Formula	System	Theory	Remark	Result
amorphous oxide with a metal composition of In:Ga:Zn = 5:1:3	O atom (bonded to 2 In and 1 Zn at 2.00 to 2.08 Å), pristine, quenched model 5	LAK on r2SCAN geometries	such values missed their lab check; a learned potential made the glass	quadrupole coupling C_Q of ¹⁷O 5.15 MHz
amorphous oxide with a metal composition of In:Ga:Zn = 5:1:6	O atom (of a hydroxyl; neighbours Zn at 2.01 Å (which has 4 O), In at 2.21 Å (6 O), In at 2.22 Å (6 O); H at 0.984 Å; 0.98 Å from the defect) at interstitial H (charge +1; as a hydroxyl; nearest metals Zn at 2.4 Å, Ga at 2.5 Å, In at 2.7 Å, In at 2.7 Å and In at 3.0 Å)	HSE06 on r2SCAN geometries	such values missed their lab check; a learned potential made the glass; includes a lasting rearrangement of the glass	quadrupole coupling C_Q of ¹⁷O -5.22 MHz; field-gradient asymmetry η 0.11
amorphous ternary oxide containing indium and gallium in a mole ratio of 1 to 2	O atom (bonded to 1 In and 2 Ga at 1.80 to 2.14 Å), pristine, quenched model 7	LAK on r2SCAN geometries	such values missed their lab check; a learned potential made the glass	quadrupole coupling C_Q of ¹⁷O 4.03 MHz
amorphous ternary oxide containing gallium and zinc in a mole ratio of 2 to 1	O atom (bonded to 1 Ga and 3 Zn; 3.44 Å from the defect) at an O vacancy holding two H (charge +2; as one H on metal and a hydroxyl; the missing O was bonded to 2 Ga and 1 Zn; nearest metals Zn at 1.7 Å, Ga at 1.8 Å, Ga at 3.1 Å, Ga at 3.3 Å and Ga at 3.3 Å)	HSE06 on r2SCAN geometries	such values missed their lab check; a learned potential made the glass; includes a lasting rearrangement of the glass; the sign means little, as η is near 1	quadrupole coupling C_Q of ¹⁷O 1.80 MHz
amorphous oxide with a metal composition of In:Ga:Zn = 2:1:3	O atom (bonded to 2 In and 2 Zn; 3.07 Å from the defect) at interstitial H (charge -1; as a hydroxyl; nearest metals In at 2.5 Å, In at 2.5 Å, Zn at 2.9 Å, In at 2.9 Å and Zn at 3.0 Å)	LAK on r2SCAN geometries	such values missed their lab check; a learned potential made the glass; metals trap two of the electrons, and in HSE06 such forms are almost never as stable as charge +1; includes a lasting rearrangement of the glass	quadrupole coupling C_Q of ¹⁷O -2.37 MHz
amorphous ternary oxide containing indium and gallium in a mole ratio of 2 to 1	O atom (bonded to 3 In; 2.70 Å from the defect) at interstitial H (charge -1; as a hydroxyl; nearest metals In at 2.6 Å, In at 2.8 Å, In at 2.8 Å, In at 2.8 Å and Ga at 2.8 Å)	HSE06 on r2SCAN geometries	such values missed their lab check; a learned potential made the glass; metals trap two of the electrons, and in HSE06 such forms are almost never as stable as charge +1; includes a lasting rearrangement of the glass	quadrupole coupling C_Q of ¹⁷O 5.77 MHz
amorphous oxide with a metal composition of In:Ga:Zn = 2:3:1	O atom (bonded to 2 In and 1 Ga; 2.24 Å from the defect) at an O vacancy (charge +2; the missing O was bonded to 1 In and 2 Ga; nearest metals Ga at 1.9 Å, In at 2.0 Å, Ga at 2.2 Å, In at 2.9 Å and Ga at 3.6 Å)	HSE06 on r2SCAN geometries	such values missed their lab check; a learned potential made the glass; includes a lasting rearrangement of the glass	quadrupole coupling C_Q of ¹⁷O 6.78 MHz
amorphous In-Zn oxide (In:Zn = 1:2)	O atom (bonded to 2 In and 2 Zn; 3.59 Å from the defect) at an O vacancy holding one H (charge -1; as H on metal; the missing O was bonded to 2 In and 2 Zn; nearest metals In at 1.9 Å, Zn at 2.1 Å, Zn at 2.1 Å, In at 2.2 Å and Zn at 3.5 Å)	HSE06 on r2SCAN geometries	such values missed their lab check; a learned potential made the glass; it may ionize in a larger cell; metals trap two of the electrons, and in HSE06 such forms are almost never as stable as charge +1	quadrupole coupling C_Q of ¹⁷O 1.77 MHz
amorphous In-Ga-Zn oxide (In:Ga:Zn = 3:1:2)	O atom (bonded to 3 In and 1 Zn; 3.99 Å from the defect) at interstitial H (charge -1; as H on metal; nearest metals In at 1.8 Å, Zn at 2.0 Å, Ga at 2.7 Å, In at 2.8 Å and Zn at 2.9 Å)	HSE06 on r2SCAN geometries	such values missed their lab check; a learned potential made the glass; usually not the lowest form at this charge; includes a lasting rearrangement of the glass	quadrupole coupling C_Q of ¹⁷O -1.81 MHz
amorphous ternary oxide containing gallium and zinc in a mole ratio of 1 to 2	O atom (bonded to 1 Ga and 2 Zn at 1.80 to 1.92 Å), pristine, quenched model 5	r2SCAN with semicore states	such values missed their lab check; a learned potential made the glass	quadrupole coupling C_Q of ¹⁷O 4.45 MHz
amorphous In-Ga oxide (In:Ga = 3:1)	O atom (bonded to 4 In; to 3 In without the defect; 3.70 Å from the defect) at interstitial H (charge -1; as H on metal; nearest metals In at 1.8 Å, In at 2.1 Å, In at 2.3 Å, In at 2.8 Å and In at 3.5 Å)	HSE06 on r2SCAN geometries	such values missed their lab check; a learned potential made the glass; usually not the lowest form at this charge	quadrupole coupling C_Q of ¹⁷O -2.86 MHz
amorphous ternary oxide containing gallium and zinc in a mole ratio of 5 to 1	O atom (bonded to 2 Ga and 1 Zn; to 1 Ga and 2 Zn without the defect; 2.57 Å from the defect) at an O vacancy (charge +2; the missing O was bonded to 3 Ga; nearest metals Ga at 1.9 Å, Ga at 2.6 Å, Ga at 2.8 Å, Ga at 3.0 Å and Ga at 3.0 Å)	r²SCAN	such values missed their lab check; a learned potential made the glass; includes a lasting rearrangement of the glass	quadrupole coupling C_Q of ¹⁷O 5.96 MHz; field-gradient asymmetry η 0.58